r²SCAN gives Sc2Rh3Au3 (Pmmm) a density of 12.76 g/cm³, an energy above competing phases of -1 meV/atom, a cohesive energy of 5.04 eV/atom and a states at Fermi level of 0.84 per eV per atom.
HSE06, on the structure from r2SCAN+U, of the electrons alone, at long wavelengths gives O7P2V (No. 4) a refractive index in HSE06 of 1.827 and a birefringence in HSE06 of 0.156.
optB86b-vdW predicts that Hf2Te2Ti (No. 139) (remark: the magnetic order is undecided) has a magnetic moment of 0.00 μB/atom.
r2SCAN's bands fitted to HSE06's (with spin-orbit coupling) gives Bi3Te6Y (No. 160) a band gap of the bands used, in HSE06 with spin-orbit coupling of 0.06 eV.
r²SCAN predicts that Ho2Rh12As7 (P-3) (remark: 4f moments left out) has a magnetic moment of 0.00 μB/atom.
HSE06 predicts that Nd2O2(CN2) (P-3m1) (remark: 4f levels left out) has a calculated band gap of 4.97 eV.
r²SCAN gives Co2Fe8Si(112) (No. 12) a surface energy of 2.40 J/m2.
HSE06, intrinsic part, bands filled at 300 K gives BaZn (Pm-3m) a spin Hall conductivity in HSE06 of 326 ħ/e S/cm and a spin Hall conductivity in HSE06 with the spin along its own flow of 0 ħ/e S/cm.